## reaction BH₃* → BH₂* + H* on Rh(211) precovered with 1.7 hfac per nm², 1.78 nm² cell, hfac: hexafluoroacetylacetonate
rev-vdW-DF2 results
remark: not checked against measurements; the layer has a lower arrangement that the search missed; the search may have missed a lower arrangement of the layer
ΔE_r (each adsorbed species calculated separately): -0.34 eV

## reaction ZrCpCl* → Zr(Cp)* + Cl* on Al-terminated D023-ZrAl3(110)
RPBE//rev-vdW-DF2 results
remark: this method puts whole depositions too far uphill
ΔE_r (each adsorbed species calculated separately): -0.23 eV

## α-cristobalite SiO₂(101) surface with 4.9 single silanols/nm², etch step (*O)2GeF2 + HF(g) + H2O(g) → (*O)GeF3 + *OH + H2O(g) (HF breaking the Ge-O back bond, with H2O as the proton's relay; once the site has reacted with 1 HF; Ge in place of the reacting Si atom), A_cell = 1.63 nm²
rev-vdW-DF2//r²SCAN+rVV10 results
remark: not checked against measurements; other bonds change too
energy of reaction for the most favourable site examined, with reactants and products at infinite separation: -0.28 eV

## surface reaction CH₃C(O)₂CHC(CH₃)O_ads → CH₃C(O)₂CHC(CH₂)O_ads + H_ads on single-crystal Ir(100)
rev-vdW-DF2 results
remark: not checked against measurements
ΔE_r (each adsorbed species calculated separately): -0.69 eV

## surface reaction cyclo[C(CH₃)(SiI₂)CHCHCHCH]* → cyclo[C(CH₃)(SiI)CHCHCHCH]* + I* over the Si-terminated (210) facet of HfSi (axes b < c < a)
RPBE//rev-vdW-DF2 results
remark: not checked against measurements
ΔE_r (each adsorbed species calculated separately): -0.78 eV

## adsorbate-free Co(0001), reaction WCl4* → WCl3* + Cl* (further dissociation; following WCl5 → WCl4* + Cl*; the grafted W is bonded to four Co of the surface), in-plane supercell area 0.84 nm²
rev-vdW-DF2//r²SCAN+rVV10 results
remark: not checked against measurements
energy change of the reaction: -0.18 eV
ΔE_rxn, product at the best site found: -0.21 eV

## reaction Ru(tmm)* → Ru* + tmm* on Al/Ru-terminated RuAl(110), tmm: trimethylenemethane
RPBE//rev-vdW-DF2 results
remark: this method puts whole depositions too far uphill
ΔE_r (each adsorbed species calculated separately): 0.39 eV

## the reaction Pt(CH2CHCH2)2* + O* → Pt(CH2CHCH2)* + CH2CH(CH2)O* on Pt(111)
rev-vdW-DF2 results
remark: this method puts whole depositions too far uphill
ΔE_r (each adsorbed species calculated separately): 0.05 eV

## the reaction cyclo[CH(CH3)CH2CH2CH2CH2]* → cyclo[C(CH3)CH2CH2CH2CH2]* + H* on Hf/N-terminated HfN(100)
optB88-vdW//rev-vdW-DF2 results
remark: not checked against measurements
ΔE_r (each adsorbed species calculated separately): -0.31 eV

## Al(Me-amd)Cl₂(ads) → AlCl₂(ads) + Me-amd(ads) on Al-terminated Ni₂Al₃(10-11), Me-amd: N,N'-dimethylacetamidinate
rev-vdW-DF2 results
remark: this method puts whole depositions too far uphill
ΔE_r (each adsorbed species calculated separately): 0.22 eV

## conversion of surface-bound HCOOH to surface-bound HCOO and one H adatom on Mo(321) with acac preadsorbed at an areal density of 1.8 nm⁻², 1.67 nm² cell, acac: acetylacetonate
rev-vdW-DF2 results
remark: not checked against measurements; the layer has a lower arrangement that the search missed
ΔE_r (each adsorbed species calculated separately): -1.63 eV

## decomposition of surface-bound SiBr₂I₂ to surface-bound SiBrI₂ and Br on Si-terminated ZrSi₂(021) (c < a < b)
optB88-vdW//rev-vdW-DF2 results
remark: not checked against measurements
ΔE_r (each adsorbed species calculated separately): -1.57 eV

## Al(N(CH₃)₂)2(Cp)(a) → Al(N(CH₃)₂)2(a) + Cp(a) on aluminum-terminated NiAl(100)
rev-vdW-DF2 results
remark: this method puts whole depositions too far uphill; an adsorbate's ring lies on the surface, and has nearly left its metal
ΔE_r (each adsorbed species calculated separately): -0.37 eV

## surface step AlH(CH₃)₂* + CuCl* → AlH(CH₃)₂Cl* + Cu* on the Al/Cu-terminated (001) surface of η2-CuAl, indexed with b < c < a
optB88-vdW//rev-vdW-DF2 results
remark: this method puts whole depositions too far uphill
ΔE_r (each adsorbed species calculated separately): 0.10 eV

## reaction SiH2I2* → SiHI2* + H* on Si-terminated IrSi(011) (axes b < a < c) precovered with 4.4 PF3 per nm², slab cell with a surface area of 1.57 nm²
rev-vdW-DF2 results
remark: not checked against measurements; an adsorbed state may be short-lived
ΔE_r (each adsorbed species calculated separately): 0.01 eV

## the reaction SiH2Cl2* → SiHCl2* + H* on Si-terminated PtSi(011) (axes b < a < c) precovered with 3.8 CH3 per nm², 1.58 nm² cell
r²SCAN+rVV10//rev-vdW-DF2 results
remark: not checked against measurements
ΔE_r (each adsorbed species calculated separately): -1.56 eV